First-principles data

PBEsol run on Hg2SnGeP4 (#82) finished: average volume per atom = 24 Å³ per atom
r2SCAN run on Zr3PtAl3Si2 (#189) finished: heat of formation = -0.9 eV/atom
r²SCAN+D3(BJ) run on 3R-MoSSe, +1.5% biaxial strain parallel to (0001) finished: average volume per atom = 19 Å³ per atom
r2SCAN run on Ta4CuNi2 (#65) finished: average volume per atom = 15 Å³ per atom
OFR2 run on PtTe (R-3m), +0.8% biaxial strain in the (0001) plane finished: N(E) within ~0.2 eV of EF = 0.475 states/eV per atom, average Fermi velocity = 7.769 10⁵ m/s
HSE06 run on GaAl3BAs5 (#160) finished: average volume per atom = 21 Å³ per atom
rVV10 run on Ta2Pd (#129), applied [001]–[100] shear of +1.5% finished: N(E) within ~0.2 eV of EF = 0.824 states/eV per atom
PBEsol run on TiTa2Nb3 (#123), under uniaxial strain of -3% in the [110] direction (remark: without LO-TO splitting) finished: highest Γ-point phonon frequency = 215 1/cm